Computed values

CH₃C(CH₂)NH adsorbed on the Hf/N-terminated HfN(100) surface was studied in rev-vdW-DF2, where its shortest adsorbate-to-substrate C–Hf bond distance equals 2.50 angstrom, its shortest adsorbate-to-substrate N–Hf bond distance equals 2.25 angstrom, its max. C-C bond length (adsorbate) equals 1.51 angstrom and its d_C–N of the adsorbed species equals 1.34 angstrom. Ru(EtCp)2 adsorbed on amorphous HfO2 with 6.7 F per nm² (coverage 0.84 per nm², intact) was studied in r2SCAN+rVV10 (remark: one small patch, and a learned potential made the glass; the surface is metastable, as it has a lower form), where its shortest C(adsorbate)-Hf(surface) bond length equals 2.87 angstrom, its largest Ru-C bond length change upon adsorption equals -0.038 angstrom and its largest change in C-C bond length on adsorption equals 0.016 angstrom.